First-principles data

Ca2SiS4 in Fddd, Y substituting for Ca, 1 in 8 by MS0 (remark: doubtful) => net spin magnetic moment per cell 0.925 μB, maximum site-projected spin moment 0.300 μB